Task: estimate the r²SCAN+rVV10//rev-vdW-DF2 result for the reaction SiCH3* + H* → CH4* + Si* on Co(0001) (remark: the same calculation in rev-vdW-DF2 missed its lab check).
Answer: activation energy relative to the separately adsorbed reactants 2.32 eV

Q: What does r²SCAN+rVV10//rev-vdW-DF2 give for the conversion of adsorbed WCl5 and adsorbed hydrogen into adsorbed WCl4 and adsorbed HCl on W(110) (remark: the same calculation in rev-vdW-DF2 missed its lab check; the barrier may be far too high, as the path may not begin at the reactant's lowest pose; only an estimate, as no saddle converged)?
A: The activation energy relative to the separately adsorbed reactants is 2.44 eV.

Q: What does optB88-vdW//rev-vdW-DF2 give for the elementary step cyclo[C(CH2CH3)(O)CHCCHCH]* + O* -> cyclo[C(CH2CH3)(O)CCCHCH]* + OH* on the Rh(211) surface (remark: the same calculation in rev-vdW-DF2 missed its lab check)?
A: The activation energy relative to the separately adsorbed reactants is 1.01 eV.

Q: What does optB88-vdW//rev-vdW-DF2 give for the formation of Al(CH3CH(CH2)CH3)3F* and TiF3* from Al(CH3CH(CH2)CH3)3* and TiF4* on the Al termination of Al3Ti(110) (remark: the same calculation in rev-vdW-DF2 missed its lab check; the saddle is only one stage's, and another may be higher; DFT didn't follow the whole path)?
A: The activation energy relative to the separately adsorbed reactants is 1.25 eV.

Q: What does r²SCAN+rVV10//rev-vdW-DF2 give for the reaction Ir(hfac)* + O* → Ir(CF3C(O)CC(CF3)O)* + OH* on Ir(211) (hfac: hexafluoroacetylacetonate) (remark: the same calculation in rev-vdW-DF2 missed its lab check)?
A: The activation energy relative to the separately adsorbed reactants is 1.60 eV.

Task: estimate the rev-vdW-DF2 result for the reaction cyclo[CCHCHCHCH]* + O* → cyclo[CCCHCHCH]* + OH* on Ru(10-11) (remark: this method missed its lab check).
Answer: activation energy relative to the separately adsorbed reactants 1.53 eV

Task: estimate the rev-vdW-DF2 result for the reaction IrCl(CO)3* + SiCl3* → Ir(CO)3* + SiCl4* on Si-terminated IrSi(011) (axes b < a < c) (remark: this method missed its lab check; the surface itself rearranges; only an estimate, as no saddle converged).
Answer: activation energy relative to the separately adsorbed reactants 1.76 eV

Q: What does r²SCAN+rVV10//rev-vdW-DF2 give for the reaction MoH2Cp2* + O* → MoH2(Cp)* + cyclo[CH(O)CHCHCHCH]* on Mo(321) (remark: the same calculation in rev-vdW-DF2 missed its lab check; only an estimate, as no saddle converged)?
A: The activation energy relative to the separately adsorbed reactants is 2.56 eV.

Q: What does rev-vdW-DF2 give for the AlH(CH3)2Cl* + TaCl4* → Ta(CH3)Cl4* + AlH(CH3)Cl* step on the (110) surface of Al3Ta with Al termination (remark: this method missed its lab check; the program warned about an electronic state; the saddle is only one stage's, and another may be higher; the barrier may be too low, as DFT didn't follow the whole path; DFT didn't follow the whole path)?
A: The activation energy relative to the separately adsorbed reactants is 2.08 eV.

Task: estimate the optB88-vdW//rev-vdW-DF2 result for the reaction Mo(OH)* + H* → Mo* + H2O* on Si-terminated tetragonal MoSi2(112) (remark: the same calculation in rev-vdW-DF2 missed its lab check; the saddle is only one stage's, and another may be higher; DFT didn't follow the whole path).
Answer: activation energy relative to the separately adsorbed reactants 1.78 eV

Task: estimate the RPBE//rev-vdW-DF2 result for the reaction Ti(N(CH3)2)3(Cp)* + H* → Ti(N(CH3)2)3* + CpH* on Al-terminated γ-TiAl(110) (remark: may include the slab's own magnetism; the program warned about an electronic state; only an estimate, as no saddle converged).
Answer: activation energy relative to the separately adsorbed reactants 2.36 eV

Task: estimate the optB88-vdW//rev-vdW-DF2 result for the reaction Ti(N(CH3)2)2Cl2* + Si* → Ti(N(CH3)2)2Cl* + SiCl* on Si-terminated C54-TiSi2(111) (remark: the same calculation in rev-vdW-DF2 missed its lab check; the surface itself rearranges; the barrier may be too low, as DFT didn't follow the whole path).
Answer: activation energy relative to the separately adsorbed reactants 0.82 eV